Task: estimate the HSE06-D3(BJ)//r2SCAN+rVV10 result for the reaction SiH3CH3(g) → SiH2CH3* + H* (dissociative adsorption) at two neighbouring rebonded atoms at a step's foot (bare Si and bare Si) on stepped Si(001)-(2×1) with rebonded SB steps, H-terminated except at the reaction site (lateral cell area of 4.73 nm²) (remark: not checked against measurements).
Answer: ΔE_ads before reaction (negative if bound) -0.46 eV and reaction energy from separated reactants to product -2.69 eV

Q: What does ωB97M-V//r2SCAN+rVV10 with a CCSD(T) cluster correction give for the etch step (*O)2SiF2 + HCl(g) → (*O)SiClF2 + *OH (HCl breaking the Si-O back bond; once the site has reacted with 1 HF) on hydroxylated α-cristobalite SiO₂(101) with 4.9 single silanols per nm² (A = 1.63 nm² per surface cell) (remark: not checked against measurements)?
A: The adsorption energy of the reactant in the initial state, negative when bound is -0.44 eV and the reaction energy relative to the separated reactants is 0.31 eV.